Simulation summary

We ran r2SCAN on BaMg2AuZn (space group I4mm) and found that its N(E) within ~0.2 eV of E<sub>F</sub> is 0.669 states/eV per atom.
We ran r2SCAN on a (110) film of ZrPtZnIn (about 9 Å thick, with Cd for the outermost In) (remark: doubtful) and found that its N(E) within ~0.2 eV of E<sub>F</sub> is 0.675 states/eV per atom.
We ran MVS on Pt3Ag2 (space group R-3m) and found that its N(E) within ~0.2 eV of E<sub>F</sub> is 0.706 states/eV per atom.
We ran HSEsol on the tetragonal Cr2 Ru1 V3 (101) surface (space group P4/mmm, no. 123) (t<sub>film</sub> = 11.0 Å) and found that its N(E) within ~0.2 eV of E<sub>F</sub> is 0.556 states/eV per atom.